MS2 run on vanadium tantalum carbide (VTaC2) (P-6m2, #187) finished: volume = 10.0 Å3/atom
optB88-vdW run on SrGa2 intermetallic (P6/mmm, #191), under uniaxial strain of -3% in the [1-100] direction (remark: without LO-TO splitting) finished: top zone-centre optical mode = 240 1/cm
DFT (LDA) run on cobalt nickel silicide (Co3NiSi8) (Pmmm, #47), +1% biaxial strain parallel to (001) finished: calculated E_g = 0.00 eV
PET-MAD-S 1.6 (machine-learned potential) run on ordered In0.5Ga0.5Se (I222, #23) (remark: without LO-TO splitting) finished: top zone-centre optical mode = 255 1/cm